| Formula | Space group | System | Method | Remark | Result |
|---|---|---|---|---|---|
| Ba5Al5Si | P-6m2 | neutral Al vacancy (3-fold site), 44-atom cell | r²SCAN | doubtful | electronic density of states near the Fermi level (within about 0.4 eV) 0.409 states/eV per atom |
| MnAs2F12 | No. 2 | nanosheet, 1-layer | HSE | - | ionization potential 10.11 eV |
| Ti3Pt | Pm-3n | Y substituting for Pt, 1 in 8 | r²SCAN | - | substitution energy 4.92 eV |
| barium strontium tungsten oxide Ba2SrWO6 | No. 12 | (010) facet, 6.0 Å thick film | HSE | - | calculated E_g (direct) 3.526 eV |
| BaSiTe3 | No. 2 | - | MS0 | - | ΔE_f -0.78 eV per atom |
| Zr4Co7Ge3Si3 | R3m | neutral Co vacancy (12-fold site), 34-atom cell | r²SCAN | - | average outward movement of the atoms coordinating the defect site -0.018 Å; max. displacement of host atoms 0.080 Å |
| Co-Ni-Cu compound CoNiCu2 | No. 156 | (11-20) facet, 6.2 Å thick film | HSE | - | net magnetization 0.73 Bohr magnetons per atom |
| silver tetrabromomercurate (Ag2HgBr4) | No. 121 | - | r2SCAN+SOC | - | hole conductivity effective mass (directional harmonic mean) 0.757 m_0 |
| Hf3Ta2Ge3 | P63/mcm | As substituting for Ge, 1 in 12 | r²SCAN | - | electronic density of states near the Fermi level (within about 0.4 eV) 0.520 states/eV per atom |
| Nb-W compound Nb5W4 | No. 139 | (110) facet, 13.7 Å thick film | vdW-DF3-opt1 | - | electronic density of states near the Fermi level (within about 0.2 eV) 0.863 states/eV per atom |
| Ca2PdPtO6 | P312 | - | optB88-vdW | - | calculated electronic band gap 1.42 eV |
| Zr-Al compound Zr3Al2 | No. 136 | Ti-on-Zr substitution (Ti_Zr) (site 2 of 3), 1 out of 24 | r²SCAN | - | lattice constant a 7.646 Å; unit cell dimension c 6.953 Å; ⟨d_NN⟩ (dopant site, 6-fold coordination) 2.830 Å; change in average atomic volume -0.749 % |
| Sc-Pt-In compound ScPtIn2 | No. 63 | (001) facet, 15.1 Å thick film | HSEsol | doubtful: it includes the strain energy of another functional's geometry | surface formation energy 1.48 J/m^2 |
| lanthanum aluminum oxide La3AlO6 | No. 36 | P-on-O substitution (P_O) (site 3 of 4), 1 out of 24 | DD-RSH-CAM | doubtful | calculated largest gap near E_F 2.690 eV |
| Ba-Rh-Au compound Ba5RhAu2 | No. 55 | neutral Ba vacancy defect (Vac_Ba) (next to 2 Rh), periodic cell with 32 atoms | HSE12 | - | electronic density of states near the Fermi level (within about 0.4 eV) 0.513 states/eV per atom |
| Ti-Fe-Ni compound Ti4FeNi | No. 123 | - | GGA-PBEsol | - | ΔE_f -0.29 eV per atom |